TlCeSe2 in R-3m by r2SCAN+rVV10 => shortest Ce–Se bond length 2.98 angstrom, shortest Tl–Se bond length 3.32 angstrom
CaAu6Sn in P-1 by r²SCAN => shortest Au–Au distance 2.71 angstrom, shortest Au–Sn bond length 2.76 angstrom, shortest Ca–Au bond length 3.03 angstrom
Li4TlBiO6 in C2 by r²SCAN => shortest Bi–O bond length 2.10 angstrom, shortest Li–O bond length 2.10 angstrom, shortest Tl–O bond length 2.26 angstrom
tetragonal SrMgCuSi2 in #119 by r²SCAN => shortest Si–Si distance 2.39 angstrom, shortest Cu–Si bond length 2.61 angstrom, shortest Mg–Si bond length 2.61 angstrom, shortest Sr–Si bond length 3.25 angstrom
AuBe5-type ZrNi5 in F-43m by r²SCAN => shortest Ni–Ni distance 2.32 angstrom, shortest Zr–Ni bond length 2.76 angstrom
orthorhombic VMn2Pd6 in #69 by r²SCAN => shortest Mn–Pd bond length 2.67 angstrom, shortest V–Pd bond length 2.67 angstrom
trigonal Nb3IBr7 in #156 by r2SCAN+rVV10 => shortest Nb–Br bond length 2.58 angstrom, shortest Nb–I bond length 2.73 angstrom
CsGaBr3 in P21/c by r2SCAN+rVV10 => shortest Ga–Ga distance 2.37 angstrom, shortest Ga–Br bond length 2.38 angstrom, shortest Cs–Br bond length 3.61 angstrom
tetragonal NiPt3 in #139 by r²SCAN => shortest Ni–Pt bond length 2.72 angstrom, shortest Pt–Pt distance 2.72 angstrom
monoclinic KGdP4O12 in #14 by r²SCAN => shortest P–O bond length 1.48 angstrom, shortest Gd–O bond length 2.32 angstrom, shortest K–O bond length 2.74 angstrom
KCd2AtO6 in R3 by r²SCAN => shortest At–O bond length 2.00 angstrom, shortest Cd–O bond length 2.20 angstrom, shortest K–O bond length 2.53 angstrom
tetragonal ZnNiFeF6 in #102 by r2SCAN+U => shortest Ni–F bond length 1.99 angstrom, shortest Zn–F bond length 2.00 angstrom, shortest Fe–F bond length 2.03 angstrom